Computed values

According to DFT (r2SCAN), Ag solute in trigonal tantalum heminitride in P-31m (rich limits set by the pure elements or spontaneous vacancies, ignoring other compounds) (remark: this method missed its lab check) has an equilibrium E_a for Ta-vacancy-assisted diffusion from the ground-state site, Ta-rich of 6.17 eV and an equilibrium E_a for Ta-vacancy-assisted diffusion from the ground-state site, N-rich of 4.63 eV.
At the optB86b-vdW on r2SCAN geometries level, Cu solute in cubic tantalum monocarbide in Fm-3m (rich limits set by the pure elements or spontaneous vacancies, ignoring other compounds) (remark: the same calculation in r2SCAN missed its lab check) shows an equilibrium E_a for Ta-vacancy-assisted diffusion from the ground-state site, Ta-rich of 8.09 eV, an equilibrium E_a for C-vacancy-assisted diffusion from the ground-state site, Ta-rich of 2.79 eV, an equilibrium E_a for Ta-vacancy-assisted diffusion from the ground-state site, C-rich of 6.74 eV and an equilibrium E_a for C-vacancy-assisted diffusion from the ground-state site, C-rich of 3.83 eV.
At the PBEsol on r2SCAN geometries level, dissolved W in Ta2C in P-3m1 (rich limits set by the pure elements or spontaneous vacancies, ignoring other compounds) (remark: the same calculation in r2SCAN missed its lab check) shows an equilibrium E_a for Ta-vacancy-assisted diffusion from the ground-state site, Ta-rich of 9.48 eV and an equilibrium E_a for Ta-vacancy-assisted diffusion from the ground-state site, C-rich of 8.48 eV.
According to PBEsol on r2SCAN geometries, Al solute in hexagonal tantalum mononitride in P-6m2 (rich limits set by the pure elements or spontaneous vacancies, ignoring other compounds) (remark: the same calculation in r2SCAN missed its lab check; this route is in doubt) has an equilibrium E_a for Ta-vacancy-assisted diffusion from the ground-state site, Ta-rich of 6.60 eV and an equilibrium E_a for Ta-vacancy-assisted diffusion from the ground-state site, N-rich of 3.93 eV.
According to RPBE on r2SCAN geometries, Au solute in hexagonal tantalum disilicide in P6_222 (rich limits set by the pure elements or spontaneous vacancies, ignoring other compounds) (remark: the same calculation in r2SCAN missed its lab check; this route is in doubt) has an equilibrium E_a for Ta-vacancy-assisted diffusion from the ground-state site, Ta-rich of 10.76 eV and an equilibrium E_a for Ta-vacancy-assisted diffusion from the ground-state site, Si-rich of 7.43 eV.
At the PBEsol on r2SCAN geometries level, W solute in tetragonal N3Ta4 in I4/mmm (an ordered alloy, rich limits set by the pure elements or spontaneous vacancies, ignoring other compounds) (remark: the same calculation in r2SCAN missed its lab check; this route is in doubt) shows an equilibrium E_a for Ta-vacancy-assisted diffusion from the ground-state site, Ta-rich of 4.99 eV and an equilibrium E_a for Ta-vacancy-assisted diffusion from the ground-state site, N-rich of 3.98 eV.